DFT results

Q³ α-cristobalite SiO2(101) surface (4.9 SiOH nm⁻²), gain peak (mostly the antisymmetric N-H stretch of NH2 bonded to Hf and N) in the infrared difference spectrum (after less before, reacting groups only, field normal to the surface, 20 cm-1 line width) of the step O-HfCl3* + N2H4 → O-HfCl2(NHNH2)* + HCl (earlier: HfCl4 binds at O-H and loses Cl as HCl), lateral cell size 1.6 nm² by r²SCAN+rVV10 (remark: such values missed their lab check in r2SCAN+rVV10; the product may have lower forms) → band position (harmonic approximation) 3525 cm^-1
bare Si(001)-2×1, band of the rock of AsH2 bonded to Si (one mode per cell) at the reacting site after the step AsH3(g) → AsH2* + H* (at the two atoms of one dimer (bare Si and bare Si)), lateral cell size 2.4 nm² by DFT (PBEsol) (remark: the product may have lower forms) → band position (harmonic approximation) 606 cm^-1